Simulation summary

We ran HSE06 on Sc2TiPt3 (Immm) and found that its lowest q = 0 optical phonon frequency ν_opt (minus sign if imaginary) is 76.41 cm⁻¹.

We ran r2SCAN on LiMoCl6 (R-3) and found that its lowest q = 0 optical phonon frequency ν_opt (minus sign if imaginary) is -357.5 cm⁻¹.

When Bi2O2S (P-3m1) is calculated with PET-OMat-S (machine-learned potential), the lowest q = 0 optical phonon frequency ν_opt (minus sign if imaginary) is 64.65 cm⁻¹.

We ran PBEsol on PdCu2In (P4/mmm) and found that its lowest q = 0 optical phonon frequency ν_opt (minus sign if imaginary) is 116.5 cm⁻¹.

When In3Se2S2 (C2/m) (-1.5% equibiaxial strain in (001)) is calculated with r2SCAN, the lowest q = 0 optical phonon frequency ν_opt (minus sign if imaginary) is 60.73 cm⁻¹.

We ran r2SCAN on In2SbAs (I-42d) and found that its lowest q = 0 optical phonon frequency ν_opt (minus sign if imaginary) is 46.32 cm⁻¹, its isotropic average of the lattice thermal conductivity tensor at 300 K is 12.70 W/mK, its in-plane (⊥ c) lattice thermal conductivity at 300 K is 12.73 W/mK, its κ_L along the c axis at 300 K is 12.65 W/mK and its direction-averaged lattice contribution to the thermal conductivity at 300 K with every element isotopically pure is 12.73 W/mK.

When rutile SnO2 (P42/mnm) (biaxially strained by +3% in the (100) plane, cell otherwise fixed) is calculated with HSE06, the lowest q = 0 optical phonon frequency ν_opt (minus sign if imaginary) is 147.5 cm⁻¹.

We ran PET-MAD-S 1.6 (machine-learned potential) on TiVAlN (P-6m2) and found that its lowest q = 0 optical phonon frequency ν_opt (minus sign if imaginary) is 101.9 cm⁻¹.

When SrCa2LaNi (P4/mmm) is calculated with HSE06, the lowest q = 0 optical phonon frequency ν_opt (minus sign if imaginary) is 57.78 cm⁻¹.

We ran HSE06 on SrCdBiF (P4/nmm) (-1% uniaxial strain parallel to [110]) and found that its lowest q = 0 optical phonon frequency ν_opt (minus sign if imaginary) is 47.70 cm⁻¹.

When TiSiC2 (R3m) is calculated with LDA, the lowest q = 0 optical phonon frequency ν_opt (minus sign if imaginary) is 68.30 cm⁻¹.

We ran r2SCAN on Zn2Ge2P3Sb (C2) and found that its lowest q = 0 optical phonon frequency ν_opt (minus sign if imaginary) is 82.40 cm⁻¹.